DFT results

According to PBEsol0, ScAgSSe [Cc] has a calculated direct band gap of 3.595 eV. According to PBEsol, purple gold (Al₂Au) (under 10 GPa) has a calculated energy gap of 0.00 eV. As measured, Al2Au (Fm-3m) at ambient pressure has a band gap of 0 eV (a metal, no gap).